Computed values

We ran r²SCAN+U and HSE06 on Ba3Zr2MoO9 (barium zirconium molybdenum oxide) (C2/m, #12) and found that its wavenumber ν̃ of the most intense IR line is 501 cm^-1, its intensity of the strongest infrared line is 2516 km/mol, its IR intensity summed over all modes is 20965 km/mol and its maximum polar-mode LO frequency ω_LO is 785 cm^-1.
When Ca4N2S (Cmcm, #63) (calculated at 300 K) is calculated with DFT (r2SCAN), the median heat-carrier MFP is 14 nm, the median v_g of heat-carrying phonons is 3.3 km s⁻¹ and the median lifetime of heat-carrying phonons is 4.1 ps.
We ran DFT (r2SCAN) on AlVO4 (aluminum vanadium oxide) (C2/m, #12) and found that its slope of ω(P) for the highest-energy phonon is 3.8 cm-1/GPa, its mode Grüneisen parameter γ(ω_max) is 0.66, its lowest Grüneisen parameter among modes from 50 cm-1 upward is -0.38 and its incompressibility is 169 GPa.
We ran DFT (r2SCAN) on Mg2TeS (I-42d) and found that its temperature coefficient of the valence band edge at room temperature (fixed lattice) is 0.70 meV/K, its zero-point shift ΔE_VBM without lattice expansion is 140 meV and its VB edge energy shift ΔE_v at room temperature excluding lattice expansion is 285 meV.
When IrP3O9 (P-1, #2) (calculated at 600 K) is calculated with DFT (r2SCAN), the cubic anharmonic force as a percentage of the harmonic force at classical thermal displacements is 18, the 100 × τ_4ph⁻¹/τ_total⁻¹ for heat-carrying modes is 41 and the percent of lattice heat conduction due to interband phonon tunneling is 20.
We ran DFT (r2SCAN) on La3O2F5 (Pnma, #62) (remark: has imaginary modes; without LO-TO splitting) and found that its top zone-centre optical mode is 526 cm^-1.
We ran r²SCAN and HSE06 on K2GdF5 (potassium gadolinium fluoride) (Pnma, #62) and found that its maximum polar-mode LO frequency ω_LO is 444 cm^-1.
We ran DFT (r2SCAN) on Nb4SiSe8 (R3m) and found that its Nb phonon band center is 192 cm^-1, its Si phonon band center is 318 cm^-1 and its Se phonon band center is 163 cm^-1.
When electrons in LiMg2Ga (Fm-3m) is calculated with HSE06 + SOC, the Seebeck coefficient α for a doping density of 1e+18/cm³ at room temperature is -4 μV/K, the Seebeck coefficient α for a doping density of 1e+19/cm³ at room temperature is -4 μV/K, the Seebeck coefficient α for a doping density of 1e+20/cm³ at room temperature is -4 μV/K and the Seebeck coefficient α for a doping density of 1e+21/cm³ at room temperature is -7 μV/K.
We ran HSE06 + SOC on orthorhombic SiP (Cmc21) and found that its thermoelectric power of the undoped crystal at 900 K with density-of-states scattering is -440 μV/K.
When NdB2C2 (P4/mbm, #127) is calculated with DFT (r2SCAN), the E_f is -0.5 eV/atom.
We ran HSE06 + SOC on mobile electrons in ordered Mg0.25Hg0.5Cd0.25S (I-42m, #121) and found that its Seebeck coefficient α for a doping density of 1e+18/cm³ at room temperature is -266 μV/K, its Seebeck coefficient α for a doping density of 1e+19/cm³ at room temperature is -102 μV/K and its Seebeck coefficient α for a doping density of 1e+20/cm³ at room temperature is -27 μV/K.
When the O 1s core level of triclinic CuWO4 (P-1) is calculated with hybrid DFT (HSE06), the binding energy relative to the valence band maximum is 526.94 eV.
We ran DFT (r2SCAN) on Ca3Zn2P4 (calcium zinc phosphide) (C2/m, #12) and found that its √⟨u_a²⟩ of Ca at 298 K is 0.099 Å, its rms vibrational amplitude of Ca in the b direction at 298 K is 0.096 Å, its √⟨u_c²⟩ of Ca at 298 K is 0.099 Å, its √⟨u_a²⟩ of Zn at 298 K is 0.098 Å, its rms vibrational amplitude of Zn in the b direction at 298 K is 0.094 Å and its √⟨u_c²⟩ of Zn at 298 K is 0.097 Å.
When BiInIrO6 (bismuth indium iridium oxide) (P-31c, #163) (calculated at 600 K) is calculated with DFT (r2SCAN), the frequency ω at which the normalized cumulative κ_L reaches 50% is 49 cm^-1 and the frequency ω at which the normalized cumulative κ_L reaches 90% is 396 cm^-1.
We ran r²SCAN+rVV10 on HgBeTe2 (mercury beryllium telluride) (Pmc2_1, #26) and found that its largest phonon frequency in the Brillouin zone is 479 cm^-1, its highest LO phonon frequency at Γ is 479 cm^-1, its first moment of the normalized phonon density of states is 174 cm^-1, its Debye temperature from the mean phonon frequency is 333 K, its width of the widest forbidden frequency range between phonon bands is 211 cm^-1 and its zero-point energy is 32.3 meV atom⁻¹.